formula, symmetry, system, theory, result
BeZn5S3Se3, Cm, "neutral S vacancy (site 2 of 3), 36-atom cell", hybrid DFT (HSE06), mean outward shift of the defect site's first shell of neighbours -0.170 Å; largest shift of a host atom 0.590 Å
tetragonal potassium manganese telluride (KMnTe2), I-4m2, "(100)-oriented surface, 10.7 Å film", hybrid DFT (HSE06), calculated band gap 0.00 eV
tetragonal intermetallic La2Rh4CuSn3, P-4m2, "neutral Sn self-interstitial, 30-atom cell", DFT (r2SCAN), largest shift of a host atom 2.562 Å
hexagonal intermetallic CaAu2Al, P6_3/mmc, -, mBEEF, density of states within about 0.4 eV of the Fermi level 0.362 states/eV per atom